Within r²SCAN+SOC, rhombohedral barium titanium phosphide (BaTiP2) (R-3m) is found to have a heat of formation of -1.10 eV atom⁻¹.
Within r²SCAN+D3(BJ), monoclinic HSbS2 (C2/m) is found to have a V/N of 21.0 Å³ per atom.
trigonal Sr2TeI2 (P-3m1) was studied in vdW-DF2, where its V/N equals 45.5 Å³ per atom.
tetragonal copper niobium antimonide (CuNb2Sb3) (P-4m2) (ε_[001] = +1.5%, uniaxial) was studied in PBEsol, where its lowest zone-center optical phonon frequency (negative if imaginary) equals 90.27 cm-1.
monoclinic cadmium mercury sulfide (CdHgS2) (C2) was studied in LDA, where its calculated direct band gap equals 0.707 eV.
Ti3Mo5 (P4mm) was studied in PBEsol, where its lowest zone-center optical phonon frequency (negative if imaginary) equals 61.56 cm-1, its phonon contribution to the basal-plane electrical resistivity at 300 K equals 25.81 micro-ohm cm, its phonon resistivity ρph parallel to c at T = 300 K equals 55.71 micro-ohm cm, its e-ph coupling constant equals 0.810 and its mean free path of electrons at 300 K equals 3.912 nm.
Ta2Co (I4/mcm) was studied in MACE-MPA-0 (machine-learned potential), where its lowest zone-center optical phonon frequency (negative if imaginary) equals 90.36 cm-1.
Ti2MnRu (Fm-3m) was studied in RPA@PBEsol (remark: doubtful: it includes the strain energy of another functional's geometry), where its heat of formation equals -0.49 eV atom⁻¹.